Calculated properties

Ba5Se2S2Te (Immm) | DFT-r2SCAN | energy of mixing from Ba5Se4Te and Ba5S4Te in the Immm structure 8.969 meV/atom